[LAK ΔSCF on r2SCAN geometries] amorphous phase of In-Ga-Zn-O with 1:1:4 cation stoichiometry, O atom (neighbours Ga at 1.85 Å (which has 4 O), Zn at 1.96 Å (3 O), Zn at 1.99 Å (3 O), Zn at 1.99 Å (4 O); 2.73 Å from the defect) at an O vacancy holding one H (charge +1; as H on metal; the missing O was bonded to 1 Ga and 3 Zn; nearest metals Ga at 1.7 Å, Zn at 1.9 Å, Zn at 2.5 Å, Zn at 2.6 Å and Zn at 3.2 Å) (remark: not checked against measurements; a learned potential made the glass; includes a lasting rearrangement of the glass; without the cell's charged background, about 0.2 eV higher per unit of positive charge): ΔBE(O 1s) relative to the O mean in the defect-free film = 0.22 eV
[PBEsol ΔSCF on HSE06+D3(BJ) geometries] amorphous HfO2/monolayer WS2 stack, O atom (bonded to 2 Hf at 1.92 to 1.97 Å with an angle of 136°; 6.6 Å into the amorphous HfO2 from the interface) in a stack (remark: atoms' shifts narrowly missed their lab check; one small model of the interface): O 1s CLS vs. mean BE inside a-HfO2 = -0.50 eV, initial-state (IS) term of the O 1s core-level shift (CLS) with the mean line inside the amorphous HfO2 taken as zero = -0.45 eV, core-hole screening contribution to the O 1s shift with respect to the average line in the interior of the amorphous HfO2 = -0.05 eV
[r2SCAN ΔSCF] antiferrodistortive STO, H in an interstitial position (H_i), charge +1, atom: O with 1 H at 0.97 Å, 2 Ti at 2.11 Å and 4 Sr at 2.65 to 3.03 Å, 1.0 Å from the defect (remark: such values missed their lab check): ΔEB(O 1s) relative to the same site in the perfect lattice = 2.15 eV, O 1s binding energy minus its site-averaged value in the defect-free lattice = 2.14 eV, O 1s initial-state CLS vs. the equivalent site in defect-free bulk = 1.20 eV, final-state contribution to the O 1s core-level shift relative to the same site in the perfect crystal = 0.95 eV
[LAK ΔSCF on r2SCAN geometries] amorphous InGaZnO4 of low density (5.24 g/cm³), O atom (neighbours Ga at 1.84 Å (which has 4 O), Zn at 1.91 Å (4 O), Zn at 1.97 Å (5 O), In at 2.63 Å (4 O); H at 2.05 Å; 2.05 Å from the defect) at an O vacancy holding one H (charge -1; as H on metal; the missing O was bonded to 1 In, 2 Ga and 1 Zn; nearest metals Zn at 1.6 Å, In at 2.0 Å, Ga at 2.3 Å, In at 3.2 Å and Ga at 3.4 Å) (remark: not checked against measurements; a learned potential made the glass; it may ionize in a larger cell; metals trap two of the electrons, and in HSE06 such forms are almost never as stable as charge +1; without the cell's charged background, about 0.2 eV higher per unit of positive charge): ΔBE(O 1s) relative to the O mean in the defect-free film = -0.52 eV
[PBEsol ΔSCF on HSE06 geometries] amorphous Al2O3 on amorphous InGa3Zn2O8, O atom (bonded to 2 Al at 1.76 to 1.91 Å and 1 In at 2.11 Å; 0.9 Å into the amorphous Al2O3 from the interface) in a stack (remark: atoms' shifts narrowly missed their lab check; one small model of the interface; includes this model's interface dipole): O 1s CLS vs. mean BE inside a-InGa3Zn2O8 = -0.19 eV, initial-state (IS) term of the O 1s core-level shift (CLS) with the mean line inside the amorphous InGa3Zn2O8 taken as zero = -0.75 eV, core-hole screening contribution to the O 1s shift with respect to the average line in the interior of the amorphous InGa3Zn2O8 = 0.56 eV
[r2SCAN ΔSCF] cubic yttria, O self-interstitial (O_i), charge -2, atom: O with 4 Y at 2.22 Å and 6 O at 2.63 to 2.68 Å, part of the defect (remark: such values missed their lab check): change in oxygen 1s binding energy from its perfect-crystal value = -1.46 eV, O 1s initial-state CLS vs. defect-free bulk = -1.54 eV, final-state contribution to the O 1s core-level shift relative to the perfect crystal = 0.08 eV
[PBEsol ΔSCF on r2SCAN+rVV10 geometries] amorphous SiO2 with 4.1 OH per nm², O atom (in C3H9HfNO; bonded to H and Hf) of the adsorbed product of the step (O)2Hf(NEtMe)2* + H2O → (O)2Hf(NEtMe)(OH)* + HNEtMe (earlier: Hf(NEtMe)4 binds at O-H and loses NEtMe as HNEtMe, then the grafted group loses NEtMe as HNEtMe to another O-H), coverage 0.69 per nm² (remark: not checked against measurements; one small patch, and a learned potential made the glass; the surface is metastable, as it has a lower form; the product may have lower forms): O 1s binding energy shift relative to O bonded to 2 H in gas-phase H2O = -2.52 eV
[HSE06 ΔSCF on r2SCAN geometries] a-In-Zn-O (cation ratio In:Zn = 1:3), O atom (of a hydroxyl; neighbours Zn at 2.08 Å (which has 4 O), Zn at 2.09 Å (4 O), In at 2.32 Å (5 O); H at 0.974 Å; 0.97 Å from the defect) at an O vacancy holding two H (charge +2; as one H on metal and a hydroxyl; the missing O was bonded to 3 In and 1 Zn; nearest metals Zn at 2.1 Å, In at 2.1 Å, In at 2.2 Å, In at 2.7 Å and Zn at 2.8 Å) (remark: a learned potential made the glass; without the cell's charged background, about 0.2 eV higher per unit of positive charge): ΔBE(O 1s) relative to the O mean in the defect-free film = 1.58 eV
[LAK ΔSCF on r2SCAN geometries] amorphous Ga-Zn oxide (Ga:Zn = 2:1), O atom (neighbours Ga at 1.86 Å (which has 4 O), Ga at 1.95 Å (5 O), Ga at 1.99 Å (3 O); 2.07 Å from the defect) at an O vacancy holding two H (charge 0; as two H on metals; the missing O was bonded to 3 Ga; nearest metals Ga at 1.6 Å, Ga at 2.2 Å, Ga at 3.1 Å, Zn at 3.2 Å and Ga at 3.3 Å) (remark: not checked against measurements; a learned potential made the glass): ΔBE(O 1s) relative to the O mean in the defect-free film = 0.50 eV
[LAK ΔSCF on r2SCAN geometries] amorphous Ta2O5 layer between (001)-oriented TiN electrodes with an additional 5.2 oxygen atoms per square nanometre, O atom (bonded to 2 Ta at 1.81 to 2.03 Å with an angle of 132°; 3.7 Å into the amorphous Ta2O5 from the electrode's outer plane) in a stack (remark: atoms' shifts narrowly missed their lab check; one small model of the interface; the shift's zero is unsure by a few tenths of an eV): O 1s XPS chemical shift referenced to the average binding energy of amorphous Ta2O5 sites 3 to 5.5 Å from the metal = -0.51 eV
[HSE06 ΔSCF on r2SCAN geometries] amorphous phase of In-Ga-Zn-O with 1:1:2 cation stoichiometry, hydroxyl's O at interstitial H (charge -1; with two electrons trapped on metals) (remark: a learned potential made the glass; without the cell's charged background, about 0.2 eV higher per unit of positive charge; some sites may ionize in a larger cell; some sites aren't minima in HSE06; most sites include a lasting rearrangement of the glass; most sites are probably less stable than at charge +1): O 1s ⟨ΔEb⟩ over 21 sites (zero at the mean O binding energy of the film without defects) = 1.13 eV, shift in O 1s core-electron binding energy (ΔCEBE) from the O average of the film without defects, minimum of 21 sites = 0.32 eV, Eb(O 1s, highest of 21 sites) − Eb(O 1s, defect-free film mean) = 1.92 eV, site-averaged O 1s CLS in 1 In + 1 Ga + 1 Zn coordination (4 sites, site BE minus mean O BE in the defect-free film) = 1.15 eV, mean O 1s binding-energy shift of the 9 sites coordinated by 1 In and 2 Zn, referenced to the mean for O in the defect-free film = 1.03 eV
[LAK ΔSCF on r2SCAN geometries] a-In-Zn-O (cation ratio In:Zn = 1:5), O atom (of a hydroxyl; neighbours Zn at 2.07 Å (which has 4 O), Zn at 2.08 Å (4 O), In at 2.30 Å (5 O); H at 0.973 Å; 0.97 Å from the defect) at an O vacancy holding two H (charge +2; as one H on metal and a hydroxyl; the missing O was bonded to 3 In; nearest metals In at 2.1 Å, In at 2.2 Å, In at 2.9 Å, Zn at 3.5 Å and In at 3.6 Å) (remark: a learned potential made the glass; without the cell's charged background, about 0.2 eV higher per unit of positive charge): ΔBE(O 1s) relative to the O mean in the defect-free film = 1.93 eV
[HSE06 ΔSCF on r2SCAN geometries] beta-gallium(III) oxide, In-Ga pair (In_Ga–Ga_i), charge +1, on the Ga site with 6 O at 1.94 to 2.07 Å, atom: O with 3 Ga at 1.86 to 2.04 Å and 1 In at 2.20 Å, 2.0 Å from the defect (remark: such values missed their lab check): ΔEB(O 1s) relative to the same site in the perfect lattice = 0.13 eV, O 1s binding energy minus its site-averaged value in the defect-free lattice = 0.23 eV
[PBEsol ΔSCF on HSE06 geometries] SiO2/Si(001) interface, O atom (bonded to 2 Si at 1.62 to 1.64 Å with an angle of 118°; 2.7 Å from the defect's centre; 4.8 Å into the amorphous SiO2 from the interface) at an O vacancy (charge 0; 3.1 Å into the amorphous SiO2 from the interface) in a stack (remark: atoms' shifts narrowly missed their lab check; one small model of the interface): O 1s chemical shift relative to the same atom in the absence of the defect = -0.35 eV, initial-state contribution to the O 1s core-level shift relative to the same atom without the defect = -0.10 eV, contribution of final-state screening to the oxygen 1s XPS shift compared with the same atom without the defect = -0.25 eV
[HSE06 ΔSCF on r2SCAN geometries] bixbyite In2O3 (space group Ia-3), S on O's site, charge +2, atom: O with 1 S at 1.68 Å and 2 In at 2.27 to 2.29 Å, 1.7 Å from the defect (remark: such values missed their lab check): change in oxygen 1s binding energy from its perfect-crystal value = 2.70 eV
[r2SCAN ΔSCF on r2SCAN+rVV10 geometries] bare Rh(111), O atom (bonded to C, and to Rh of the surface; accepting an H bond from O) of intact adsorbed acetylacetone (enol), coverage 1.01 per nm² (remark: not checked against measurements): core-level O 1s binding-energy shift (relative to O bonded to C in gaseous Hacac, after adding the adsorbate-free surface's work function) = -1.74 eV, initial-state part of the O 1s shift (relative to O bonded to C in gaseous Hacac, after adding the adsorbate-free surface's work function) = 1.44 eV, final-state (screening) part of the O 1s shift (relative to O bonded to C in gaseous Hacac, after adding the adsorbate-free surface's work function) = -3.18 eV
[HSE06 ΔSCF] HfO2/SiO2 on Si(001) (model 2), O atom (bonded to 2 Si at 1.61 to 1.64 Å with an angle of 178°; 2.5 Å into the amorphous SiO2 from the Si/SiO2 interface at the channel's upper face) in a stack (remark: atoms' shifts narrowly missed their lab check; one small model of the interface): O 1s binding energy shift with respect to the average peak position within the amorphous SiO2 on the upper surface of the channel = -0.03 eV
[HSE06 ΔSCF on r2SCAN geometries] amorphous phase of In-Ga-Zn-O with 2:3:1 cation stoichiometry, O atom (neighbours Ga at 1.90 Å (which has 3 O), Zn at 1.94 Å (4 O), In at 2.13 Å (5 O); 1.94 Å from the defect) at an O vacancy (charge 0; the missing O was bonded to 2 In, 1 Ga and 1 Zn; nearest metals Ga at 1.6 Å, In at 1.7 Å, Zn at 2.1 Å, In at 2.5 Å and In at 3.5 Å) (remark: not checked against measurements; a learned potential made the glass): ΔBE(O 1s) relative to the O mean in the defect-free film = -0.40 eV
[r2SCAN ΔSCF on HSE06 geometries] SiO2 on Si0.75Ge0.25(110) biaxially strained to the Si lattice constant, O atom (bonded to 1 H at 1.00 Å and 2 Si at 1.74 Å; bonded to the added H; 2.6 Å into the amorphous SiO2 from the interface) at interstitial H (charge +1; 3.0 Å into the amorphous SiO2 from the interface) in a stack (remark: atoms' shifts narrowly missed their lab check; one small model of the interface): O 1s chemical shift relative to the same atom in the absence of the defect = 3.57 eV
[PBEsol ΔSCF on r2SCAN geometries] m-hafnia, N substitutional on O (NO), charge -1, on the O site with 4 Hf at 2.14 to 2.25 Å, atom: O with 3 Hf at 2.02 to 2.15 Å and 1 N at 2.57 Å, 2.6 Å from the defect (remark: such values missed their lab check): ΔEB(O 1s) relative to the same site in the perfect lattice = -0.36 eV, O 1s binding energy minus its site-averaged value in the defect-free lattice = -0.60 eV
[HSE06 ΔSCF on r2SCAN geometries] amorphous In-Ga-Zn oxide (In:Ga:Zn = 3:1:2), O atom (neighbours Zn at 1.95 Å (which has 4 O), Zn at 2.14 Å (4 O), In at 2.16 Å (5 O), In at 2.25 Å (5 O); 2.63 Å from the defect) at an O vacancy (charge 0; the missing O was bonded to 1 In and 3 Zn; nearest metals In at 1.7 Å, Zn at 2.0 Å, Zn at 2.3 Å, Zn at 2.5 Å and Zn at 3.4 Å) (remark: not checked against measurements; a learned potential made the glass; it may ionize in a larger cell): ΔBE(O 1s) relative to the O mean in the defect-free film = -0.21 eV
[PBEsol ΔSCF on HSE06 geometries] atomistic model 2 of a layer of SiO2 on top of Si3N4, O atom (bonded to 3 Si at 1.80 to 1.86 Å; 1.8 Å from the defect's centre; 2.1 Å into the amorphous Si3N4 from the interface) at a Si dangling bond (backed by three N) (charge +1; 2.0 Å into the amorphous Si3N4 from the interface) in a stack (remark: atoms' shifts narrowly missed their lab check; one small model of the interface; a final state kept from drawing electrons into an empty level; includes this model's interface dipole): ΔEB(O 1s) referenced to the average line position inside the a-SiO2 layer without the defect = 1.29 eV, O 1s ΔBE (initial-state part, ref. mean BE inside a-SiO2 without the defect) = 2.34 eV, final-state contribution to the O 1s core-level shift relative to the mean line inside defect-free amorphous SiO2 = -1.05 eV
[PBEsol ΔSCF on HSE06 geometries] m-phase HfO2(001) on an amorphous SiO2 layer, O atom (bonded to 4 Hf at 2.15 to 2.32 Å; 5.4 Å into the monoclinic HfO2 from the interface) in a stack (remark: atoms' shifts narrowly missed their lab check; one small model of the interface): O 1s binding energy shift with respect to the average peak position within the monoclinic HfO2 = 0.27 eV, initial-state part of the O 1s shift (relative to the mean line inside the monoclinic HfO2) = 0.30 eV, final-state (screening) part of the O 1s shift (relative to the mean line inside the monoclinic HfO2) = -0.03 eV
[HSE06 ΔSCF on r2SCAN geometries] amorphous phase of In-Ga-Zn-O with 2:1:2 cation stoichiometry, O atom (neighbours Ga at 1.85 Å (which has 4 O), Zn at 1.93 Å (4 O), Zn at 2.05 Å (4 O), Zn at 2.12 Å (4 O); 3.62 Å from the defect) at an O vacancy holding one H (charge +1; as H on metal; the missing O was bonded to 1 In, 1 Ga and 1 Zn; nearest metals Ga at 1.6 Å, Zn at 2.0 Å, In at 2.4 Å, Zn at 3.5 Å and Zn at 3.7 Å) (remark: not checked against measurements; a learned potential made the glass; without the cell's charged background, about 0.2 eV higher per unit of positive charge): ΔBE(O 1s) relative to the O mean in the defect-free film = 0.90 eV